{"compound": "tin selenide (SnSe)", "space_group": "P4₂/mmc, #131", "system": "cell parameters taken from PtSe", "method": "PET-OMat-S (machine-learned potential)", "elastic stiffness constant C11 [GPa]": 93.01, "elastic stiffness constant C12 [GPa]": 162.8, "elastic stiffness constant C13 [GPa]": 197.9, "elastic stiffness constant C33 [GPa]": 313.1, "elastic stiffness constant C44 [GPa]": -75.86}
{"compound": "CuPdAgIn", "space_group": "F-43m", "method": "MACE-MPA-0 (machine-learned potential)", "elastic stiffness constant C11 [GPa]": 102.8, "elastic stiffness constant C12 [GPa]": 107.5, "elastic stiffness constant C44 [GPa]": 54.42}
{"compound": "GeCO₄", "space_group": "P4/nbm, #125", "method": "MACE-MPA-0 (machine-learned potential)", "elastic stiffness constant C11 [GPa]": 119.8, "elastic stiffness constant C12 [GPa]": 199.2, "elastic stiffness constant C13 [GPa]": 69.50, "elastic stiffness constant C33 [GPa]": 415.9, "elastic stiffness constant C44 [GPa]": 64.62}
{"compound": "PtCdAs₂", "space_group": "R3m, #160", "method": "PET-MAD-S 1.6 (machine-learned potential)", "elastic stiffness constant C11 [GPa]": 83.80, "elastic stiffness constant C12 [GPa]": 99.22, "elastic stiffness constant C13 [GPa]": 60.95, "elastic stiffness constant C33 [GPa]": 80.26, "elastic stiffness constant C44 [GPa]": -35.86}
{"compound": "NaInBr4", "space_group": "R-3m", "method": "PET-MAD-S 1.6 (machine-learned potential)", "elastic stiffness constant C11 [GPa]": 29.59, "elastic stiffness constant C12 [GPa]": 41.24, "elastic stiffness constant C13 [GPa]": 19.00, "elastic stiffness constant C33 [GPa]": 32.21, "elastic stiffness constant C44 [GPa]": 15.86}
{"compound": "gallium bismuthide (GaBi)", "space_group": "P4/mmm, #123", "system": "cell parameters taken from GaSb", "method": "PET-MAD-S 1.6 (machine-learned potential)", "remark": "doubtful: it relaxed to a cell whose proportions differ from the given one's by over 8%", "elastic stiffness constant C11 [GPa]": 104.2, "elastic stiffness constant C12 [GPa]": 55.74, "elastic stiffness constant C13 [GPa]": 51.19, "elastic stiffness constant C33 [GPa]": 58.45, "elastic stiffness constant C44 [GPa]": 20.73}
{"compound": "NbSiCSn", "space_group": "P3m1, #156", "method": "PET-MAD-S 1.6 (machine-learned potential)", "elastic stiffness constant C11 [GPa]": 107.6, "elastic stiffness constant C12 [GPa]": 104.3, "elastic stiffness constant C13 [GPa]": 76.13, "elastic stiffness constant C33 [GPa]": 357.3, "elastic stiffness constant C44 [GPa]": -87.98}
{"compound": "CaBaF₂Cl₂", "space_group": "R3̄m, #166", "method": "PET-MAD-S 1.6 (machine-learned potential)", "elastic stiffness constant C11 [GPa]": 39.91, "elastic stiffness constant C12 [GPa]": 37.70, "elastic stiffness constant C13 [GPa]": 27.14, "elastic stiffness constant C33 [GPa]": 29.47, "elastic stiffness constant C44 [GPa]": 13.66}